Calculated properties

PBE predicts that niobium tetratelluride (space group P4/mcc) has a polycrystalline shear modulus in the Voigt-Reuss-Hill approximation of 20.35 GPa, a Hill Young's modulus E_H of 50.62 GPa, a C11 of 70.24 GPa, a C12 of 15.44 GPa, a C13 of 11.03 GPa and a C33 of 80.87 GPa. r²SCAN gives Cs2F2GaH4Li (space group C2/m) a polycrystalline shear modulus in the Voigt-Reuss-Hill approximation of 13.38 GPa, a Hill Young's modulus E_H of 33.59 GPa, a maximum phonon frequency at Γ (simulation cell) of 1543 1/cm, a Poisson's ratio (Voigt–Reuss–Hill average) of 0.256, an isotropic aggregate V_P of 3.234 km s⁻¹ and a speed of sound (shear waves, polycrystal) of 1.853 km s⁻¹. GFN1-xTB (tight binding) predicts that Si5Sn (space group P2_1/m) has a polycrystalline shear modulus in the Voigt-Reuss-Hill approximation of 38.94 GPa, a Hill Young's modulus E_H of 100.9 GPa, a maximum phonon frequency at Γ (simulation cell) of 488.5 1/cm, a Poisson's ratio (Voigt–Reuss–Hill average) of 0.296, a Vickers hardness H_V from an empirical formula of 5.880 GPa and an isotropic aggregate V_P of 6.614 km s⁻¹. MACE-MPA-0 (machine-learned potential) gives Co2FeMn (space group Imm2) a polycrystalline shear modulus in the Voigt-Reuss-Hill approximation of 56.51 GPa, a Hill Young's modulus E_H of 149.8 GPa, a Poisson's ratio (Voigt–Reuss–Hill average) of 0.326, an isotropic aggregate V_P of 5.161 km s⁻¹, a speed of sound (shear waves, polycrystal) of 2.624 km s⁻¹ and a Debye temperature Θ_D from the average sound velocity of 387.2 K. SevenNet-0 (machine-learned potential) gives Pb4Se4SnTe (space group R3m) a polycrystalline shear modulus in the Voigt-Reuss-Hill approximation of 18.12 GPa, a Hill Young's modulus E_H of 47.18 GPa, a C11 of 61.61 GPa, a C12 of 22.85 GPa, a C13 of 33.56 GPa and a C33 of 54.29 GPa. SevenNet-0 (machine-learned potential) predicts that AlInO3 (space group Cm) has a polycrystalline shear modulus in the Voigt-Reuss-Hill approximation of 35.68 GPa, a Hill Young's modulus E_H of 95.26 GPa, a maximum phonon frequency at Γ (simulation cell) of 698.2 1/cm, a Poisson's ratio (Voigt–Reuss–Hill average) of 0.335, an isotropic aggregate V_P of 5.196 km s⁻¹ and a speed of sound (shear waves, polycrystal) of 2.588 km s⁻¹. PET-OMAD-S+D3(BJ) (machine-learned potential) gives Br6SnZn (space group R3) a polycrystalline shear modulus in the Voigt-Reuss-Hill approximation of 11.31 GPa, a Hill Young's modulus E_H of 28.39 GPa, a C11 of 45.01 GPa, a C12 of 16.08 GPa, a C13 of 6.97 GPa and a C33 of 30.00 GPa. SevenNet-0 (machine-learned potential) gives AsIn6P3Sb2 (space group P31m) a polycrystalline shear modulus in the Voigt-Reuss-Hill approximation of 14.06 GPa, a Hill Young's modulus E_H of 37.83 GPa, a maximum phonon frequency at Γ (simulation cell) of 287.5 1/cm, a ΔE_mix vs. P3m1 In2AsP and P3m1 In2SbP of 1.755 meV atom⁻¹, a Poisson's ratio (Voigt–Reuss–Hill average) of 0.345 and a Vickers hardness H_V from an empirical formula of 2.124 GPa. PBE gives As2BeSn (space group R3m) a polycrystalline shear modulus in the Voigt-Reuss-Hill approximation of 38.12 GPa, a Hill Young's modulus E_H of 94.04 GPa, a C11 of 114.8 GPa, a C12 of 31.61 GPa, a C13 of 28.03 GPa and a C33 of 124.6 GPa. PET-OMat-S+D3(BJ) (machine-learned potential) predicts that AsCdPS6Zn (space group P1) has a polycrystalline shear modulus in the Voigt-Reuss-Hill approximation of 15.85 GPa, a Hill Young's modulus E_H of 40.25 GPa, a maximum phonon frequency at Γ (simulation cell) of 543.9 1/cm, a ΔE_mix vs. C2 CdZnP2S6 and C2 CdZnAs2S6 of 3.303 meV atom⁻¹ and a Poisson's ratio (Voigt–Reuss–Hill average) of 0.269. MACE-MPA-0 (machine-learned potential) predicts that Fe2PdRu (space group P4/mmm) (remark: not the ground state) has a polycrystalline shear modulus in the Voigt-Reuss-Hill approximation of 44.64 GPa, a Hill Young's modulus E_H of 123.0 GPa, a C11 of 185.4 GPa, a C12 of 169.3 GPa, a C13 of 159.0 GPa and a C33 of 168.1 GPa. SevenNet-l3i5 (machine-learned potential) gives S3SeSn2 (space group R-3m) a polycrystalline shear modulus in the Voigt-Reuss-Hill approximation of 17.75 GPa, a Hill Young's modulus E_H of 45.07 GPa, a ΔE_mix vs. Fd-3m SnS2 and Fd-3m SnSe2 of 6.112 meV atom⁻¹, a Poisson's ratio (Voigt–Reuss–Hill average) of 0.270, an isotropic aggregate V_P of 3.540 km s⁻¹ and a speed of sound (shear waves, polycrystal) of 1.988 km s⁻¹. SevenNet-0 (machine-learned potential) gives NbO8ScTaY (space group C2) a polycrystalline shear modulus in the Voigt-Reuss-Hill approximation of 56.17 GPa, a Hill Young's modulus E_H of 149.4 GPa, a maximum phonon frequency at Γ (simulation cell) of 777.0 1/cm, a ΔE_mix vs. C2 Y2TaNbO8 and C2 Sc2TaNbO8 of 11.62 meV atom⁻¹, a Poisson's ratio (Voigt–Reuss–Hill average) of 0.330 and an isotropic aggregate V_P of 5.989 km s⁻¹. GFN1-xTB (tight binding) gives Al3GaP4 (space group Pm) a polycrystalline shear modulus in the Voigt-Reuss-Hill approximation of 36.48 GPa, a Hill Young's modulus E_H of 91.76 GPa, a Poisson's ratio (Voigt–Reuss–Hill average) of 0.258, a Vickers hardness H_V from an empirical formula of 5.509 GPa, an isotropic aggregate V_P of 6.518 km s⁻¹ and a speed of sound (shear waves, polycrystal) of 3.725 km s⁻¹. EAM (force field) predicts that Fe2Co3Ni3 (space group P-4m2) has a polycrystalline shear modulus in the Voigt-Reuss-Hill approximation of 60.31 GPa, a Hill Young's modulus E_H of 160.7 GPa, a C11 of 193.3 GPa, a C12 of 143.5 GPa, a C13 of 143.2 GPa and a C33 of 192.8 GPa. MACE-MPA-0 (machine-learned potential) predicts that AsGa3In3P5 (space group Cm) has a polycrystalline shear modulus in the Voigt-Reuss-Hill approximation of 31.65 GPa, a Hill Young's modulus E_H of 81.91 GPa, a maximum phonon frequency at Γ (simulation cell) of 342.8 1/cm and a ΔE_mix vs. R3m InGaAs2 and R3m InGaP2 of 7.696 meV atom⁻¹. MACE-MPA-0 (machine-learned potential) predicts that BaCuNaO2 (space group C2/c) has a polycrystalline shear modulus in the Voigt-Reuss-Hill approximation of 15.19 GPa, a Hill Young's modulus E_H of 41.09 GPa, a maximum phonon frequency at Γ (simulation cell) of 582.0 1/cm, a Poisson's ratio (Voigt–Reuss–Hill average) of 0.352, an isotropic aggregate V_P of 3.750 km s⁻¹ and a speed of sound (shear waves, polycrystal) of 1.791 km s⁻¹. PBE predicts that Ge2HfO8Sn (space group C222) has a polycrystalline shear modulus in the Voigt-Reuss-Hill approximation of 59.45 GPa, a Hill Young's modulus E_H of 158.6 GPa, a maximum phonon frequency at Γ (simulation cell) of 805.2 1/cm, a ΔE_mix vs. I-4m2 SnGeO4 and I-4m2 HfGeO4 of 4.316 meV atom⁻¹, a Poisson's ratio (Voigt–Reuss–Hill average) of 0.334 and an isotropic aggregate V_P of 6.173 km s⁻¹. PET-OMAD-S+D3(BJ) (machine-learned potential) gives BiSbSeTe2 (space group R3m) a polycrystalline shear modulus in the Voigt-Reuss-Hill approximation of 21.67 GPa, a Hill Young's modulus E_H of 56.24 GPa, a C11 of 74.96 GPa, a C12 of 24.78 GPa, a C13 of 38.30 GPa and a C33 of 63.49 GPa. PBEsol gives As3Hg2I (space group C2/c) a polycrystalline shear modulus in the Voigt-Reuss-Hill approximation of 18.08 GPa, a Hill Young's modulus E_H of 47.53 GPa, a Poisson's ratio (Voigt–Reuss–Hill average) of 0.314, an isotropic aggregate V_P of 2.939 km s⁻¹ and a speed of sound (shear waves, polycrystal) of 1.530 km s⁻¹. MACE-MPA-0 (machine-learned potential) gives zinc-blende gallium phosphide (space group F-43m) a polycrystalline shear modulus in the Voigt-Reuss-Hill approximation of 41.22 GPa, a Hill Young's modulus E_H of 105.6 GPa, a C11 of 120.6 GPa, a C12 of 60.01 GPa, a C44 of 50.64 GPa and a maximum phonon frequency at Γ (simulation cell) of 344.5 1/cm. In experiments on it, the shear modulus is 58 GPa (zincblende, isotropic polycrystal average), the Young's modulus is 139 GPa (polycrystal, 298 K), the C11 is 141.2 GPa (cubic ZnS structure), the C12 is 62.53 GPa (single crystal, 300 K) and the C44 is 70.47 GPa (single crystal, 300 K). MACE-MPA-0 (machine-learned potential) gives O2PbSnSr6 (space group Fm-3m) a polycrystalline shear modulus in the Voigt-Reuss-Hill approximation of 34.78 GPa, a Hill Young's modulus E_H of 83.29 GPa, a maximum phonon frequency at Γ (simulation cell) of 283.8 1/cm, a ΔE_mix vs. Pm-3m Sr3PbO and Pm-3m Sr3SnO of 1.618 meV atom⁻¹, a Poisson's ratio (Voigt–Reuss–Hill average) of 0.197 and an isotropic aggregate V_P of 4.175 km s⁻¹. r²SCAN gives NbP2Ta (space group Pc) (remark: doubtful) a polycrystalline shear modulus in the Voigt-Reuss-Hill approximation of 123.4 GPa, a Hill Young's modulus E_H of 308.3 GPa, a Poisson's ratio (Voigt–Reuss–Hill average) of 0.249, an isotropic aggregate V_P of 6.482 km s⁻¹, a speed of sound (shear waves, polycrystal) of 3.745 km s⁻¹ and a Debye temperature Θ_D from the average sound velocity of 492.8 K. PET-MAD-S 1.6 (machine-learned potential) predicts that AsNNb2 (space group Pc) has a polycrystalline shear modulus in the Voigt-Reuss-Hill approximation of 83.77 GPa, a Hill Young's modulus E_H of 209.7 GPa, a maximum phonon frequency at Γ (simulation cell) of 657.8 1/cm, a ΔE_mix vs. I41md NbN and I41md NbAs of 422.3 meV atom⁻¹, a Poisson's ratio (Voigt–Reuss–Hill average) of 0.251 and an isotropic aggregate V_P of 5.825 km s⁻¹.